Calculated properties

LDA on r²SCAN+rVV10 geometries run on unsupported 6-cation-layer (101) slab cleaved from ferroelectric o-Hf0.5Zr0.5O2 (Pca21), P along c, Hf and Zr ordered on alternate planes, F⁻ adsorption on the positive side and F-for-O substitution on the negative side, 1 of each per 37 Å² (remark: not checked against measurements) finished: surface energy (mean of both faces, relative to the crystal and free HF and H2O at 0 K) = 1.18 J/m2, energy relative to the bulk monoclinic (P21/c) phase and free HF and H2O at 0 K = 493.4 meV per cation, energy of the crystal that it was cut from relative to the bulk monoclinic (P21/c) phase = 43.3 meV per cation, energy change from the bare film (per pair of charges put on the faces, taking up HF and giving off H2O, negative if favorable) = -4.243 eV, vacuum level at the polarization's positive face minus that at its negative face = -0.32 eV
LDA on r²SCAN+rVV10 geometries run on antipolar o-HfO2 (100) film (Pbca, freestanding, 6 cation layers thick), top and bottom surfaces each with 1 HCl added per 26 Å², Miller indices of the 10.0 × 5.2 × 5.0 Å cell (remark: not checked against measurements) finished: surface energy (mean of both faces, relative to the crystal and free HCl at 0 K) = 0.77 J/m2, energy relative to the bulk monoclinic (P21/c) phase and free HCl at 0 K = 239.7 meV per cation, energy of the crystal that it was cut from relative to the bulk monoclinic (P21/c) phase = 28.9 meV per cation, energy change from the bare film (per HCl taken up, negative if favorable) = -2.294 eV
PBEsol on r²SCAN+rVV10 geometries run on a free-standing (100) film of 7 cation layers cut from monoclinic (P21/c) ZrO2, bare (remark: not checked against measurements) finished: surface energy (mean of both faces) = 1.83 J/m2, energy relative to the bulk monoclinic (P21/c) phase = 452.4 meV per cation, magnitude of the difference between its faces' vacuum levels = 0.25 eV
PBEsol on r²SCAN+rVV10 geometries run on a free-standing (001) film of 6 cation layers cut from β (C2/m) Ga2O3, indexed on a 12.2 × 3.0 × 5.8 Å cell, 2×1 cell, with 2 HCl taken up on each face per 37 Å² cell (remark: not checked against measurements) finished: surface energy (mean of both faces, relative to the crystal and free HCl at 0 K) = -0.45 J/m2, energy relative to the bulk β (C2/m) phase and free HCl at 0 K = -87.1 meV per cation, energy change from the bare film (per HCl taken up, negative if favorable) = -2.170 eV